Task: estimate the HSE06 on r2SCAN+rVV10 geometries result for vacancy-compensated Gd-doped HfO₂ (monoclinic, P21/c) with 12.5% Gd on cation sites and 3.12% vacancies on O sites (epitaxial constraint: polar phase (111), biaxial strain +2%, orientation of lowest energy for this phase, 1 SQS, Hf₂₈Gd₄O₆₂) (remark: not checked against measurements; 4f levels left out).
Answer: highest filled level relative to the polar Pca21 film's (aligned at the anions) -0.14 eV and lowest empty level relative to the polar Pca21 film's (aligned at the anions) -0.16 eV

Q: What does HSE06 on r2SCAN+rVV10 geometries give for HfO₂ in the tetragonal P42/nmc structure with In replacing 6.25% of the cations, charge-balanced by vacancies on 1.56% of the O sites (epitaxial constraint: polar phase (111), biaxial strain +2%, orientation of lowest energy for this phase, 1 SQS, Hf₃₀In₂O₆₃) (remark: not checked against measurements; the tetragonal cell is distorted, and is tetragonal only on average)?
A: The highest filled level relative to the polar Pca21 film's (aligned at the anions) is -0.01 eV and the lowest empty level relative to the polar Pca21 film's (aligned at the anions) is 0.23 eV.

Q: What does HSE06 on r2SCAN+rVV10 geometries give for polar orthorhombic (Pca21) ZrO2 with Mg on 6.25% of the cation sites and compensating vacancies on 3.12% of the O sites (clamped to the polar phase's (111) plane at 0% biaxial strain, in its own lowest orientation, one quasi-random Zr30Mg2O62 cell) (remark: not checked against measurements)?
A: The highest filled level relative to the polar Pca21 film's (aligned at the anions) is 0.00 eV and the lowest empty level relative to the polar Pca21 film's (aligned at the anions) is 0.04 eV.

Task: estimate the HSE06 on r2SCAN+rVV10 geometries result for Lu-doped antipolar orthorhombic Pbca ZrO₂ with 6.25% Lu on the cation sites and 1.56% charge-compensating O vacancies on the O sites (epitaxial constraint: polar phase (111), biaxial strain -2%, orientation of lowest energy for this phase, 1 SQS, Zr₃₀Lu₂O₆₃) (remark: not checked against measurements).
Answer: highest filled level relative to the polar Pca21 film's (aligned at the anions) -0.09 eV and lowest empty level relative to the polar Pca21 film's (aligned at the anions) -0.10 eV